r²SCAN run on calcite-type AlBO3 (R-3c) finished: ρ = 3.60 g cm⁻³, energy above the convex hull of competing phases = 2 meV per atom, cohesive energy per atom = 6.62 eV/atom
r²SCAN run on KTbS2 (R-3m) finished: ρ = 4.17 g cm⁻³, energy above the convex hull of competing phases = -207 meV per atom
r²SCAN run on Gd3YO6 (Ia-3) finished: ρ = 7.02 g cm⁻³, energy above the convex hull of competing phases = 0 meV per atom, cohesive energy per atom = 7.08 eV/atom
r²SCAN run on Na2HgGeTe4 (I-42m) finished: ρ = 5.66 g cm⁻³, energy above the convex hull of competing phases = 38 meV per atom, cohesive energy per atom = 2.46 eV/atom